When the (010) monoclinic SnCu<sub>2</sub>S<sub>3</sub> surface (Cc, #9) is calculated with r2SCAN meta-GGA, the γ<sub>surf</sub> is 0.44 J m⁻². We ran r2SCAN meta-GGA on monoclinic Rh<sub>3</sub>FeSb<sub>8</sub> (P2/m, #10) and found that its bulk modulus B is 97 GPa. We ran r2SCAN+rVV10 on trigonal Pt<sub>2</sub>TlS<sub>3</sub> (P-3m1, #164) and found that its cell volume per atom is 21.3 A^3/atom. We ran r2SCAN+U on orthorhombic TiAl<sub>2</sub>O<sub>5</sub> (Cmc2<sub>1</sub>, #36) and found that its net spin moment is 0.00 μ_B/atom. We ran r2SCAN meta-GGA on hexagonal Ga<sub>4</sub>GeC<sub>4</sub> (P6<sub>3</sub>mc, #186) (remark: no self-trapped carrier was found) and found that its E<sub>ST</sub>(h⁺) is 0.00 eV. We ran r2SCAN meta-GGA on the (104) tetragonal Fe<sub>2</sub>CeSi<sub>2</sub> surface (I4/mmm, #139) and found that its γ<sub>surf</sub> is 1.59 J m⁻². When trigonal Ir<sub>2</sub>BiO<sub>6</sub> (P-31m, #162) is calculated with r2SCAN meta-GGA, the D<sub>calc</sub> is 9.91 g/cc, the energy above the convex hull of competing phases is 66 meV per atom and the cohesive energy per atom is 4.68 eV atom⁻¹. We ran r2SCAN+rVV10 on the (041) orthorhombic Sc<sub>3</sub>Te surface (Cmcm, #63) and found that its γ<sub>surf</sub> is 1.18 J m⁻². When tetragonal Zn<sub>2</sub>HgMgS<sub>4</sub> (I-42m, #121) is calculated with r2SCAN, averaged at 300 K, over all directions, the average effective mass of holes is 0.91 m_0. We ran r2SCAN meta-GGA on monoclinic In<sub>2</sub>Ag<sub>2</sub>Se<sub>3</sub>S (C2, #5) and found that its D<sub>calc</sub> is 5.47 g/cc, its energy above the convex hull of competing phases is 1 meV per atom and its cohesive energy per atom is 3.18 eV atom⁻¹. When the (101) monoclinic Ir<sub>16</sub>TiCa<sub>7</sub>O<sub>48</sub> surface (C2/m, #12) is calculated with r2SCAN meta-GGA (remark: may be polar), the γ<sub>surf</sub> is 1.02 J m⁻². We ran r2SCAN, of the electrons alone, at long wavelengths on HfZrO4 (Cmmm) and found that its birefringence is 0.132 and its real part of the refractive index is 2.125. We ran r2SCAN meta-GGA on orthorhombic NiCa<sub>2</sub>LiN<sub>2</sub> (Pmmm, #47) and found that its shear modulus G is 46 GPa and its Young's modulus is 118 GPa. We ran r2SCAN meta-GGA on tetragonal Pt<sub>6</sub>TiY (P4/mmm, #123) and found that its net spin moment is 0.00 μ_B/atom. We ran r2SCAN meta-GGA on tetragonal Pd<sub>2</sub>Mg<sub>4</sub>Pr (P4<sub>2</sub>/mnm, #136) and found that its shear modulus G is 24 GPa and its Young's modulus is 65 GPa. We ran DFT (PBEsol) on tetragonal AlInZr (I4<sub>1</sub>/amd, #141) and found that its shear modulus G is 67 GPa and its Young's modulus is 165 GPa. When the (100) tetragonal Al<sub>2</sub>ZnHf surface (P4/mmm, #123) is calculated with r2SCAN meta-GGA, the γ<sub>surf</sub> is 1.82 J m⁻². We ran r2SCAN meta-GGA on orthorhombic GaSr<sub>3</sub>Ge<sub>3</sub> (Imm2, #44) and found that its bulk modulus B is 45 GPa. When BiTh2N2 (I4/mmm) is calculated with r2SCAN meta-GGA, the formation energy per atom is -1.72 eV atom⁻¹. When triclinic Ag<sub>16</sub>Hg<sub>8</sub>Ge<sub>7</sub>IrS<sub>32</sub> (P1, #1) is calculated with r2SCAN meta-GGA, the D<sub>calc</sub> is 5.68 g/cc, the energy above the convex hull of competing phases is 35 meV per atom, the cohesive energy per atom is 3.05 eV atom⁻¹ and the Fermi-level density of states is 0.00 per eV per atom. When orthorhombic ordered Mg<sub>0.25</sub>Zn<sub>0.75</sub>Te (Pmn2<sub>1</sub>, #31) is calculated with DD-r2SCANH with spin-orbit coupling, the energy by which the lowest direct gap exceeds the band gap with the DD-r2SCANH functional is 0.00 eV. When the (100) orthorhombic NiScP surface (Pnma, #62) (no spin) is calculated with DFT (PBEsol), the γ<sub>surf</sub> is 2.15 J m⁻². We ran r2SCAN+rVV10 on orthorhombic MgCu<sub>2</sub>SiSe<sub>2</sub>S<sub>2</sub> (Pmn2<sub>1</sub>, #31) and found that its calculated energy gap is 1.88 eV. We ran HSE06 hybrid DFT on PrSiS3 (P21/c) (remark: 4f levels left out) and found that its calculated energy gap is 3.06 eV.